We ran PBE on Cu6MoZr [Pmm2, orthorhombic] and found that its calculated band gap is 0.00 eV.
We ran vdW-DF2 on Hg3Mn [P4/mmm, tetragonal] and found that its calculated band gap is 0.00 eV.
We ran HSE06@PBE on SbPO5 [C2/c] (+3.6% shear strain between [010] and [100]) and found that its calculated band gap is 4.92 eV.
We ran HSE06@PBE on anatase-type ZrO2 (uniaxial strain ε = -1.5% along [001]) and found that its calculated band gap is 5.81 eV. As measured, unstrained ZrO2 (phase not stated) has a band gap of 5.6 eV.